A neutral missing S atom (next to 2 Ca and 4 Pb) in CaPb4S5 [I4/m] (40-site supercell) was studied in LDA, where its computed occupied-unoccupied gap equals 0.321 eV.
Fe substituting for Pd (site 1 of 3) in Pd3Ni [C2/m] (1 in 24) was studied in r²SCAN, where its DOS within ~0.4 eV of E_F equals 1.006 states/eV per atom, its spin polarization near the Fermi level equals -52.07 %, its net spin magnetic moment per cell equals 18.77 Bohr magnetons and its largest single-site spin moment (m_max) equals 3.438 Bohr magnetons.
The (110) surface of MoPd2 [Cmcm] (8.3 Å film) was studied in LDA, where its vacuum work function equals 4.50 eV.
The (010) surface of BaVS3 [Cmc21] (5.7 Å film) was studied in HSE (remark: doubtful), where its ionization potential (IP) equals 4.55 eV.
cesium tetrafluoroantimonate(III) [C2] was studied in HSE, where its lattice parameter along the a axis equals 8.208 Å, its cell length b equals 5.112 Å, its lattice constant c equals 6.989 Å, its calculated density equals 3.938 g/cm^3, its average nearest-neighbor distance equals 2.164 Å and its lattice angle β of the conventional cell equals 108.0 °.
A (1 0 0) slab of LaZn4 [Cmcm] (d_slab = 12.5 Å) was studied in GGA-PBEsol (remark: doubtful), where its DOS within ~0.2 eV of E_F equals 0.676 states/eV per atom.
Cd6Se4TeS [C222] was studied in GLLB-SC, where its computed band gap equals 1.38 eV.
Ni3GeTe2 [P63/mmc] was studied in HSE06+D3(BJ), where its computed band gap equals 0.00 eV.
CrCo2 [P21/m] was studied in HSE (remark: doubtful: a missing or small moment may come from starting with too little spin, or none), where its DOS within ~0.4 eV of E_F equals 0.677 states/eV per atom.
Within SOGGA, a (1 0 1) slab of Au2Sn [I4/mmm] (d_slab = 10.2 Å) is found to have a surface energy γ of 0.91 J/m2.
A (1 0 0) slab of ZrTa2C [Cmmm] (d_slab = 4.8 Å) was studied in HSE, where its vacuum work function equals 4.37 eV.
Within GGA-PBEsol, a (001) film of VPd (~12 Å thick, outermost Pd replaced by Ni) is found to have a vacuum work function of 4.98 eV.
The (110) surface of V5Cr3 [P4/mmm] (6.1 Å film) was studied in r²SCAN, where its vacuum work function equals 4.86 eV.
Within r²SCAN+SOC, the (010) surface of Si2GeSn [Fmm2] (14.5 Å film, hydrogen-capped) (remark: doubtful: it includes the strain energy of another functional's geometry) is found to have a surface formation energy with respect to the bulk and H2 molecules of 0.303 J/m2.
Within r²SCAN, RuOsTe2Se2 [C2] is found to have an average nearest-neighbor distance around Os (CN = 6) of 2.566 Å and an average nearest-neighbor distance around Ru (CN = 6) of 2.564 Å.
P substituting for N in La2ZnN2 [I4/mmm] (1 in every 10 substituted) was studied in SOGGA, where its DOS within ~0.4 eV of E_F equals 0.347 states/eV per atom.
The (110) surface of Cu2O3 [Fdd2] (11.2 Å film) was studied in r²SCAN+rVV10, where its ionization potential (IP) equals 7.25 eV.
A (1 1 0) slab of ZrTiCoPd [P4mm] (d_slab = 6.3 Å) was studied in HISS, where its DOS within ~0.2 eV of E_F equals 0.597 states/eV per atom.
Pt substituting for Fe in NbFeNiGa [I-4m2] (1 in every 8 substituted) was studied in MVS, where its DOS within ~0.4 eV of E_F equals 0.728 states/eV per atom.
A (11-20) slab of rubidium calcium chloride [R3c] (d_slab = 15.1 Å) was studied in HSE, where its computed band gap equals 6.16 eV.
Te substituting for As in BiAsSe [Pnma] (1 in every 8 substituted) was studied in HSE, where its DOS within ~0.4 eV of E_F equals 0.165 states/eV per atom.
As substituting for Ge in V6AlGe [Pm-3] (1 in every 4 substituted) was studied in HSE (remark: doubtful), where its ΔE_sub equals -0.87 eV.
Ni7In3 [C2/m] was studied in SevenNet-0 (machine-learned potential), where its average volume per atom equals 13.6 Å³ per atom.
A (0 1 0) slab of BaLaAgS3 [P21/m] (d_slab = 8.5 Å) was studied in r²SCAN, where its computed minimum direct band gap equals 2.359 eV.
Within HSE, Nb substituting for Si (site 1 of 2) in two-layer pseudowollastonite (CaSiO3) [C2/c] (1 in 6) (remark: doubtful: two programs disagree under PBEsol) is found to have a ΔE_sub of 2.95 eV.
Within PET-OMat-S (machine-learned potential), SnPb5SeS5 [Pm] is found to have a θ_D from elastic constants of 184.7 K.
Within PET-OMat-S+D3(BJ) (machine-learned potential), gamma′-gallium selenide [R-3m] is found to have a modulus of rigidity (Hill average) of 17.48 GPa, a Young's modulus (Voigt–Reuss–Hill average) of 44.13 GPa and a Poisson's ratio from the Hill-averaged bulk and shear moduli of 0.262.
Within r²SCAN, a (1 0 0) slab of K4AgCl5 [I4] (d_slab = 9.5 Å) is found to have an electron affinity χ of 1.68 eV.
A neutral Ga-on-In antisite (next to 2 As and 2 Sb) in ordered In0.4Ga0.6As0.2Sb0.8 [Imm2] (relative to the pure elements, supercell of 30 atoms) was studied in r²SCAN+D3(BJ), where its ΔE_f equals 0.00 eV.
Within HSE03, Pt3Sb2 [Ibam] is found to have a computed band gap of 0.00 eV.
Within HSE, a neutral Pt-on-Fe antisite in Sc2FePt [Fm-3m] (32-atom cell, from the pure elements) (remark: doubtful: it includes the strain energy of another functional's geometry) is found to have a ΔE_f of -5.03 eV.
Si substituting for Sn in NpIrSn [P-62m] (1 in every 9 substituted) was studied in GGA-PBEsol, where its lattice parameter along the a axis equals 7.239 Å, its lattice constant c equals 3.971 Å, its average of the 4 shortest interatomic distances from the doping site equals 2.553 Å and its volumetric strain based on volume per atom equals -1.535 %.